| compound | space group | case | method | remark | result |
|---|---|---|---|---|---|
| hexagonal AlGa$_2$N$_3$ | P6$_3$mc, no. 186 | under +1.12% shear between [0001] and [11$\bar{2}$0] | PBEsol | without LO-TO splitting | highest zone-center phonon frequency 801 cm-1 |
| tetragonal O$_4$OsSrZn | I4mm, no. 107 | - | MACE-MPA-0 (machine-learned potential) | - | formation energy -1.5 eV/atom |
| tetragonal Al$_2$As$_3$In | I$\bar{4}$m2, no. 119 | - | PET-MAD-S 1.6+D3(BJ) (machine-learned potential) | without LO-TO splitting | highest zone-center phonon frequency 381 cm-1 |
| orthorhombic Cd$_2$HgS$_2$Se | Imm2, no. 44 | - | PBE | doubtful: the gap is so narrow that the bands may be inverted | hole mass (harmonic mean over directions) 0.084 m_e |